DFT-HSE06 gives Cs2RuF2I2Br2 (Fmmm, orthorhombic) a net magnetic moment of 0.22 μB/atom.
DFT-HSE06 predicts that a (010)-oriented Sc3Mn2PdGe3 surface (Amm2, orthorhombic) (11.3 Å thick layer) (remark: not the ground state) has a net magnetic moment of 0.94 μB/atom.
DFT-r2SCAN gives the (10-10) surface of CoNi2Zn (R-3m) (5.8 Å film) a net magnetic moment of 0.75 μB/atom.
PBEsol+SOC gives the (100) surface of Co2Ni8Zn (C2/m) (6.1 Å film) a net magnetic moment of 0.78 μB/atom.
DFT-HSE06 predicts that a (001)-cut slab of Co2Ni (~10 Å slab cut parallel to {100} of the cubic parent structure, with Fe occupying the outermost Co sites) has a net magnetic moment of 1.76 μB/atom.
DFT-r2SCAN gives the (100) surface of TiMoVO6 (P42nm) (7.0 Å film) a net magnetic moment of 0.26 μB/atom.
HISS gives BaSrUNiO6 (F-43m) a net magnetic moment of 0.20 μB/atom.
DFT-r2SCAN gives a (001)-oriented alpha-PbCl2-type manganese(II) fluoride surface (13.7 Å thick layer) (remark: not the ground state) a net magnetic moment of 1.67 μB/atom.